PBEsol on HSE06 bands gives electrons as charge carriers in wolframite-type scandium niobate (remark: Along at least one direction, the mobility isn't converged; The power factor isn't converged with the carriers' mesh of wavevectors) a drift mobility μ_d at T = 300 K of 18 cm2/V·s, a 300 K thermoelectric weighted mobility (μ_W) of 55 cm2/V·s, a diffusivity D (T = 300 K) of 0.47 cm²/s, a momentum scattering time (300 K) of 22 fs, a transport effective mass at 300 K of 2.2 m_0 and a total density-of-states effective mass at 300 K of 2.1 m_0.